Nb₅MoC₃N₃ [P3m1, No. 156] was studied in MS0, where its density of states within about 0.4 eV of the Fermi energy equals 0.357 states/eV per atom.
Within LDA, CaMgAsCl [R3̄m, No. 166] (remark: doubtful: it relaxed to a cell whose proportions differ from the given one's by over 8%) is found to have a computed band-gap energy of 1.97 eV.